DFT results

Compound; Space group; Functional; Remark; Residual resistivity per at.% of excess Ta (dilute limit, with Si vacancy as the compensating defect) [μΩ cm]
TaSi2; P6222; PBEsol + defect scattering theory; "not checked against measurements; this defect holds the excess only below a site fraction of about 5e-12 at 400 °C"; 134